DFT results

Within DFT-r2SCAN, TiCoPtCu (space group Pmmm) is found to have a field gradient Vzz (Pt) of 15.7 ×10²¹ V/m², a field gradient's asymmetry (Pt) of 0.30 and a field gradient's asymmetry (Cu) of 0.47.

La on Ba's site in 2H-BaNiO3 (space group P63/mmc) (in the growth that favours it most) was studied in r2SCAN with HSE06 band edges (remark: further charges may be stable), where its formation energy with Fermi level at valence band top (charge +1) equals -1.34 eV.

tetragonal CdIn$_{5}$Ga$_{4}$ (space group #123) was studied in DFT-r2SCAN, where its width of hyperbolic range equals 0.00 eV.

Within DFT-r2SCAN, tetragonal MnFeN$_{2}$ (space group #122) is found to have a spin wave stiffness of 2070 meV Å² and an exchange stiffness of 19 pJ/m.

Within r2SCAN+SOC, n-type carriers in hexagonal Ba$_{3}$ScTe$_{5}$ (space group #193) (remark: The undoped crystal's own electrons and holes change the coefficient by 10 μV/K or more up to 10²¹ per cm³ at 300 K, up to 10²¹ at 600 K and up to 10²¹ at 900 K, and the second set's often at heavier doping and lower temperature too. Those values, of which some even have their sign reversed, hang on the overlap, and on giving electrons and holes the same relaxation time. r2SCAN can close a real gap. HSE06 gives these bands no gap) is found to have a Seebeck coefficient at 900 K (doping 1e+19 per cm³) of 3 μV/K.

Within r2SCAN with HSE06 band edges, La replacing Ba (La$_\text{Ba}$) in tetragonal barium titanate (remark: further charges may be stable; By its imaginary polar vibration the perfect crystal would distort at 0 K, and these numbers are for the undistorted form) is found to have a transition level above valence band (+1/0) of 3.31 eV.

LaYbOs2Si2 (space group P4mm) was studied in DFT-r2SCAN, where its field gradient Vzz (Os) equals 22.4 ×10²¹ V/m² and its field gradient's asymmetry (Os) equals 0.15.

cubic Ca$_{12}$Pd$_{6}$Sn (space group #204) was studied in DFT-r2SCAN, where its electrons outside the atoms per formula unit equals 0.26.